## interstitial O near the interface of amorphous Al2O3 on amorphous SiO2, 2.0 Å into the amorphous Al2O3 from interface 1, bonded to 3 Al at charge +2, bonded to 4 Al at charge -2
TASK results
remark: one site in one model; a metastable level in HSE06; the glass itself may hold the carrier; includes a wider rearrangement of the stack; the defect moves or rebonds away from this site; not converged with the cell's size; the same calculation in HSE06 missed its lab check
Et − Ev (+1/0), a-Al2O3: 0.39 eV
Et − Ev (0/-1), a-Al2O3: 0.33 eV